Relaxed structures from a DFT study of Bi on La's site in La2O3 (P-3m1)

They can include metastable forms and reference structures, such as a clean host or a free molecule. Learned potentials proposed many of the starting structures, and made any amorphous part.

A periodic cell (BiLa47O72), relaxed in HSE06:
120
Lattice="0 13.6321 0 11.8057 -6.816 0 0 -6.816 -12.254" pbc="T T T"
O 0.29 -6.671 -12.166
O 7.581 0.145 -12.166
O 9.838 -3.71 -12.142
La 9.838 -1.168 -10.796
La 9.839 -7.994 -10.727
La 5.899 -7.944 -10.747
La 0.045 -4.581 -10.737
La 7.906 -4.578 -10.735
La 11.771 -4.578 -10.735
La 3.948 -4.514 -10.71
La 1.972 -1.128 -10.747
La 5.896 -1.086 -10.734
La 7.827 2.235 -10.737
La 3.923 2.303 -10.71
La 1.975 5.73 -10.734
O 9.839 1.081 -10.159
O 7.86 -9.093 -10.097
O 5.885 -5.678 -10.084
O 0.011 -2.277 -10.097
O 3.935 -2.255 -10.07
O 7.878 -2.262 -10.14
O 11.799 -2.262 -10.14
O 1.986 1.138 -10.085
O 3.936 4.561 -10.07
O 9.838 -5.766 -10.02
O 2.035 -5.655 -9.999
O 5.836 1.161 -9.999
O 5.904 -7.962 -8.322
O 9.839 -8.002 -8.251
O 0.008 -4.565 -8.322
O 7.894 -4.532 -8.321
O 11.783 -4.532 -8.321
O 9.839 -1.197 -8.269
O 1.967 -1.146 -8.322
O 5.918 -1.13 -8.272
O 7.863 2.251 -8.322
O 1.953 5.686 -8.272
O 3.924 -4.492 -8.221
O 3.948 2.324 -8.221
La 0.025 -2.302 -7.669
La 7.862 -2.287 -7.658
La 9.839 1.107 -7.656
La 0.01 4.529 -7.658
La 7.847 4.514 -7.669
La 5.911 -5.676 -7.635
La 9.838 -5.696 -7.641
La 3.936 -2.225 -7.637
La 1.96 1.14 -7.635
La 5.903 1.14 -7.615
La 3.936 4.591 -7.637
La 1.968 7.956 -7.615
O 7.692 -6.707 -6.163
O 0.18 0.11 -6.163
O 5.966 -3.413 -6.1
O 1.809 -3.327 -6.062
O 3.91 -0.009 -6.139
O 7.897 0.011 -6.105
O 11.78 0.01 -6.105
O 9.839 3.146 -6.143
O 1.906 3.403 -6.1
O 6.062 3.489 -6.062
O 3.962 6.807 -6.139
O 9.838 -3.574 -6.037
Bi 9.838 -7.955 -4.838
La 7.869 -4.585 -4.611
La 3.931 -4.541 -4.606
La 1.921 -1.112 -4.615
La 5.917 -1.147 -4.611
La 9.839 -1.146 -4.596
La 0.003 2.231 -4.611
La 3.941 2.275 -4.606
La 7.925 2.285 -4.61
La 11.752 2.285 -4.61
La 1.954 5.669 -4.611
La 5.95 5.704 -4.615
O 3.919 -2.262 -3.993
O 7.875 -2.293 -3.953
O 11.802 -2.293 -3.953
O 5.92 1.141 -3.987
O 3.953 4.554 -3.993
O 1.951 7.957 -3.987
O 9.839 -6.022 -3.869
O 1.995 1.147 -3.943
O 9.838 1.099 -3.909
O 8.159 4.706 -3.872
O 11.519 4.706 -3.872
O 5.876 7.963 -3.944
O 7.904 -4.564 -2.195
O 11.773 -4.564 -2.195
O 1.937 -1.162 -2.214
O 9.838 -1.171 -2.159
O 5.903 -1.14 -2.184
O 3.966 2.287 -2.199
O 7.866 2.308 -2.193
O 1.968 5.676 -2.184
O 5.935 5.654 -2.214
O 0.005 9.125 -2.193
O 3.906 9.103 -2.199
La 3.919 -2.269 -1.538
La 7.871 -2.29 -1.526
La 1.984 1.137 -1.506
La 5.911 1.142 -1.537
La 9.838 1.122 -1.492
La 0 4.526 -1.526
La 3.952 4.547 -1.538
La 1.96 7.958 -1.537
La 5.887 7.953 -1.506
La 9.839 -5.652 -1.434
La 7.839 4.529 -1.436
La 0.032 11.346 -1.436
O 9.838 5.678 -1.215
O 9.838 -3.437 -0.026
O 3.921 0.002 -0.028
O 7.868 0.006 -0.009
O 1.992 3.386 -0.01
O 5.904 3.426 -0.04
O 0.003 6.822 -0.009
O 3.951 6.818 -0.028
O 1.968 10.243 -0.04
O 5.88 10.202 -0.01

A periodic cell (BiLa47O72, charge -1, net moment 1 μB), relaxed in HSE06:
120
Lattice="0 13.6321 0 11.8057 -6.816 0 0 -6.816 -12.254" pbc="T T T"
La 11.772 -11.324 -10.726
La 5.857 -7.935 -10.7
La 9.827 -7.932 -10.718
La 3.928 -4.624 -10.693
La 7.905 -4.523 -10.732
La 1.963 -1.162 -10.741
La 5.898 -1.164 -10.737
La 9.85 -1.128 -10.721
La 3.946 2.222 -10.743
La 0.013 2.276 -10.726
La 7.865 2.297 -10.726
La 2.023 5.691 -10.693
O 7.887 -9.078 -10.08
O 11.783 -9.068 -10.06
O 1.88 -5.656 -10.129
O 9.85 -5.679 -10.063
O 5.982 -5.642 -10.134
O 3.939 -2.292 -10.115
O 7.871 -2.259 -10.073
O 1.965 1.121 -10.105
O 5.921 1.111 -10.103
O 9.828 1.145 -10.078
O 3.933 4.444 -10.126
O 0.007 4.543 -10.087
O 5.971 -8.029 -8.302
O 0.03 -4.53 -8.292
O 3.911 -4.464 -8.279
O 7.881 -4.532 -8.302
O 11.789 -4.547 -8.307
O 1.97 -1.153 -8.325
O 9.827 -1.155 -8.275
O 5.898 -1.132 -8.299
O 3.962 2.272 -8.299
O 7.855 2.28 -8.31
O 1.9 5.624 -8.27
O 9.848 -7.94 -8.236
La 5.869 -5.728 -7.681
La 3.943 4.586 -7.689
La 2.014 7.91 -7.688
La 9.822 -5.67 -7.608
La 0.017 -2.273 -7.606
La 3.93 -2.251 -7.643
La 7.856 -2.28 -7.639
La 11.777 -2.295 -7.636
La 1.966 1.134 -7.64
La 5.909 1.143 -7.644
La 9.852 1.149 -7.634
La 7.897 4.531 -7.601
O 7.642 -6.691 -6.169
O 0.24 0.114 -6.152
O 9.844 3.165 -6.172
O 9.824 -3.453 -6.12
O 5.897 -3.385 -6.088
O 1.953 -3.349 -6.083
O 3.928 0.007 -6.106
O 7.849 0.012 -6.103
O 11.795 -0.002 -6.094
O 1.957 3.368 -6.088
O 5.943 3.399 -6.089
O 3.944 6.801 -6.125
La 7.836 -4.565 -4.632
La 3.923 -4.52 -4.609
La 9.839 -1.153 -4.605
La 1.964 -1.11 -4.606
La 5.904 -1.135 -4.596
La 0.035 2.243 -4.617
La 3.947 2.284 -4.601
La 7.888 2.256 -4.617
La 11.786 2.255 -4.63
La 1.966 5.675 -4.621
La 5.906 5.708 -4.631
Bi 9.843 -7.96 -4.452
O 9.836 -5.764 -3.989
O 7.865 -2.28 -3.954
O 0.004 4.528 -3.965
O 3.939 4.549 -3.954
O 7.934 4.581 -3.985
O 11.743 4.578 -3.971
O 1.965 7.954 -3.967
O 3.934 -2.261 -3.929
O 1.999 1.15 -3.891
O 5.907 1.137 -3.931
O 9.838 1.101 -3.927
O 5.869 7.97 -3.923
O 9.839 5.671 -2.287
O 7.881 -4.557 -2.188
O 11.79 -4.558 -2.181
O 9.842 -1.158 -2.179
O 1.955 -1.14 -2.155
O 7.88 2.284 -2.182
O 11.803 2.279 -2.189
O 1.967 5.682 -2.183
O 5.915 5.679 -2.191
O 3.923 9.094 -2.16
O 5.906 -1.134 -2.148
O 3.946 2.283 -2.134
La 9.836 -5.682 -1.497
La 3.931 -2.269 -1.504
La 7.87 -2.282 -1.511
La 1.966 1.143 -1.496
La 5.92 1.145 -1.505
La 9.839 1.113 -1.519
La 0.008 4.534 -1.527
La 7.851 4.54 -1.497
La 3.942 4.555 -1.514
La 1.954 7.956 -1.529
La 5.903 7.958 -1.52
La 0.017 11.35 -1.476
O 7.932 6.773 -0.054
O 11.708 6.784 -0.059
O 9.826 -3.425 -0.009
O 3.924 -0.007 -0.001
O 7.929 0.013 -0.032
O 11.789 -0.001 -0.019
O 1.908 3.429 -0.021
O 5.97 3.453 -0.042
O 9.85 3.463 -0.014
O 3.949 6.794 -0.015
O 1.929 10.21 -0.037
O 5.93 10.189 -0.021

A periodic cell (BiLa47O72, charge -1, net moment 1 μB), relaxed in HSE06:
120
Lattice="0 13.6321 0 11.8057 -6.816 0 0 -6.816 -12.254" pbc="T T T"
O 9.781 -10.194 -12.214
O 4.18 -7.023 -12.153
O 7.895 -6.838 -12.223
O 5.892 -3.411 -12.216
O 1.93 -3.093 -12.155
O 11.676 -0.065 -12.2
O 3.946 0.042 -12.218
O 1.979 3.368 -12.212
La 0.006 -4.508 -10.772
La 3.924 -4.541 -10.793
La 2.004 5.671 -10.768
La 9.8 -7.951 -10.727
La 5.888 -7.947 -10.715
La 7.854 -4.542 -10.734
La 1.967 -1.142 -10.726
La 5.895 -1.139 -10.729
La 9.851 -1.125 -10.741
La 0.011 2.277 -10.739
La 3.924 2.251 -10.716
La 7.871 2.282 -10.729
O 11.763 -9.071 -10.058
O 1.968 -5.678 -10.135
O 5.893 -5.652 -10.061
O 9.832 -5.669 -10.084
O 3.956 -2.282 -10.062
O 7.867 -2.268 -10.075
O 5.908 1.129 -10.056
O 9.845 1.155 -10.084
O 0.02 4.549 -10.09
O 7.873 -9.106 -10.033
O 1.957 1.158 -10.045
O 3.924 4.508 -10.029
O 9.813 -7.939 -8.278
O 0.013 -4.531 -8.332
O 3.913 -4.544 -8.326
O 7.869 -4.537 -8.291
O 11.792 -4.534 -8.305
O 1.961 -1.147 -8.276
O 5.906 -1.139 -8.27
O 9.846 -1.134 -8.299
O 3.936 2.254 -8.261
O 7.868 2.263 -8.277
O 1.975 5.693 -8.313
O 5.885 -7.946 -8.248
La 11.785 -9.079 -7.652
La 9.838 -5.674 -7.651
La 3.928 -2.28 -7.651
La 7.879 -2.267 -7.652
La 9.852 1.146 -7.657
La 0.014 4.544 -7.662
La 1.964 7.957 -7.677
La 5.884 -5.663 -7.648
La 1.95 1.134 -7.625
La 5.904 1.137 -7.63
La 3.925 4.527 -7.63
La 7.858 4.538 -7.626
O 11.789 -6.798 -6.15
O 1.911 3.398 -6.15
O 7.867 -6.809 -6.105
O 1.964 -3.386 -6.114
O 5.904 -3.443 -6.138
O 9.872 -3.42 -6.123
O 3.887 -0.03 -6.107
O 7.893 -0.015 -6.128
O 5.906 3.393 -6.122
O 9.845 3.4 -6.146
O 0.001 6.865 -6.148
O 3.904 6.857 -6.124
La 9.826 -7.942 -4.621
La 3.934 -4.556 -4.614
La 7.85 -4.561 -4.623
La 11.757 -4.495 -4.636
La 1.983 -1.188 -4.64
La 5.913 -1.158 -4.633
La 9.829 -1.12 -4.619
La 3.936 2.264 -4.567
La 7.855 2.261 -4.611
La 11.792 2.275 -4.623
La 1.961 5.718 -4.632
La 5.891 5.672 -4.614
O 9.821 -5.676 -3.969
O 3.961 -2.289 -3.987
O 7.89 -2.293 -3.983
O 5.902 1.105 -3.996
O 9.827 1.147 -3.956
O 7.851 4.53 -3.975
O 11.788 4.544 -3.979
O 0.001 4.591 -3.99
O 3.908 4.554 -4.008
O 5.897 7.933 -3.955
O 1.953 7.986 -3.96
O 1.937 1.13 -3.949
O 7.859 -4.559 -2.184
O 11.695 -4.391 -2.171
O 2.035 -1.293 -2.179
O 5.945 -1.159 -2.225
O 9.829 -1.113 -2.18
O 4.026 2.321 -2.213
O 7.838 2.254 -2.169
O 11.787 2.288 -2.177
O 1.976 5.733 -2.22
O 5.871 5.66 -2.175
O 9.772 5.655 -2.2
O 3.948 9.075 -2.175
Bi 1.501 0.875 -1.75
La 9.805 -5.708 -1.543
La 4.011 -2.288 -1.502
La 7.893 -2.286 -1.524
La 5.847 1.103 -1.528
La 9.82 1.148 -1.51
La 3.883 4.507 -1.533
La 7.83 4.521 -1.522
La 11.754 4.549 -1.549
La 0.028 4.633 -1.506
La 5.894 7.929 -1.508
La 1.965 7.987 -1.517
O 5.926 -3.423 -0.004
O 9.822 3.418 -0.024
O 7.856 6.814 -0.017
O 0.003 6.853 -0.025

A periodic cell (BiLa47O72, charge -2), relaxed in HSE06:
120
Lattice="0 13.6321 0 11.8057 -6.816 0 0 -6.816 -12.254" pbc="T T T"
O 5.924 -10.213 -12.25
O 1.948 -3.396 -12.249
O 0.32 -6.597 -12.142
O 9.839 -3.839 -12.128
O 7.551 0.219 -12.142
La 5.928 -1.08 -10.753
La 9.839 -1.14 -10.788
La 1.944 5.736 -10.753
La 5.929 -7.968 -10.736
La 9.839 -7.993 -10.677
La 0.036 -4.566 -10.714
La 7.945 -4.57 -10.727
La 11.733 -4.57 -10.727
La 3.959 -4.526 -10.742
La 1.943 -1.152 -10.737
La 3.913 2.29 -10.742
La 7.835 2.25 -10.714
O 5.917 -5.687 -10.142
O 3.938 -2.253 -10.131
O 7.891 -2.263 -10.118
O 11.787 -2.263 -10.118
O 1.955 1.129 -10.142
O 9.838 1.108 -10.104
O 3.933 4.563 -10.131
O 7.872 -9.092 -10.04
O 2.042 -5.635 -10.016
O 0 -2.276 -10.04
O 5.829 1.181 -10.016
O 9.839 -5.789 -9.948
O 5.915 -7.976 -8.315
O 0.021 -4.54 -8.265
O 3.971 -4.503 -8.341
O 7.918 -4.53 -8.298
O 11.759 -4.529 -8.298
O 1.956 -1.16 -8.315
O 5.92 -1.124 -8.313
O 3.901 2.313 -8.341
O 7.85 2.276 -8.265
O 1.951 5.692 -8.313
O 9.839 -8.025 -8.236
O 9.839 -1.179 -8.211
La 5.925 -5.673 -7.669
La 3.942 -2.265 -7.666
La 7.861 -2.277 -7.655
La 1.946 1.143 -7.669
La 0.01 4.54 -7.655
La 3.929 4.551 -7.666
La 0.01 -2.283 -7.556
La 9.839 1.12 -7.647
La 5.851 1.165 -7.632
La 7.861 4.533 -7.556
La 2.02 7.981 -7.632
La 9.839 -5.742 -7.54
O 7.551 -6.615 -6.176
O 2.079 -3.434 -6.206
O 3.948 0.027 -6.153
O 0.321 0.2 -6.177
O 5.792 3.381 -6.207
O 3.924 6.843 -6.152
O 9.838 -3.469 -6.056
O 5.891 -3.369 -6.132
O 7.842 -0.033 -6.075
O 9.839 2.994 -6.1
O 1.981 3.447 -6.132
O 0.029 6.783 -6.075
La 7.855 -4.584 -4.617
La 3.911 -4.495 -4.604
La 9.839 -1.213 -4.609
La 2.002 -1.055 -4.645
La 5.923 -1.135 -4.612
La 0.016 2.232 -4.617
La 7.92 2.187 -4.631
La 11.757 2.187 -4.631
La 3.96 2.321 -4.604
La 1.949 5.681 -4.612
La 5.869 5.762 -4.645
Bi 9.838 -8.068 -4.418
O 0.115 -2.323 -4.106
O 7.756 4.492 -4.106
O 9.839 -5.761 -3.966
O 7.851 -2.299 -3.945
O 3.939 -2.231 -3.947
O 9.838 1.024 -3.907
O 5.895 1.134 -3.947
O 2.026 1.189 -3.921
O 0.02 4.516 -3.945
O 3.932 4.585 -3.947
O 1.976 7.95 -3.947
O 5.845 8.005 -3.921
O 7.894 -4.573 -2.189
O 11.783 -4.573 -2.189
O 9.839 -1.232 -2.169
O 1.927 -1.108 -2.206
O 5.909 -1.125 -2.155
O 7.897 2.274 -2.202
O 11.78 2.274 -2.202
O 1.962 5.691 -2.155
O 5.944 5.708 -2.206
O 3.987 2.332 -2.148
O 3.884 9.148 -2.148
La 7.864 4.523 -1.596
La 0.008 11.339 -1.595
La 9.838 -5.671 -1.498
La 7.864 -2.303 -1.514
La 3.902 -2.223 -1.521
La 9.838 1.064 -1.485
La 1.991 1.168 -1.491
La 5.916 1.158 -1.519
La 0.007 4.513 -1.514
La 3.97 4.593 -1.521
La 1.955 7.974 -1.519
La 5.88 7.984 -1.491
O 9.839 5.659 -0.887
O 5.984 3.469 -0.091
O 1.887 10.285 -0.091
O 9.838 -3.494 -0.023
O 3.918 0.03 -0.047
O 7.91 -0.038 -0.001
O 11.767 -0.038 -0.002
O 3.953 6.847 -0.047
